Calculated properties

According to rev-vdW-DF2, AlH2F adsorbed on Al/Co-terminated CoAl(110) has a shortest Al–Co bond length between adsorbate and surface of 2.31 Å, a shortest bond between an Al atom of the adsorbate and an Al atom of the surface of 2.79 Å, a shortest H–Co bond length between adsorbate and surface of 1.53 Å, a d(Al–F) in the adsorbate of 1.66 Å and a d(Al–H) in the adsorbate of 2.00 Å.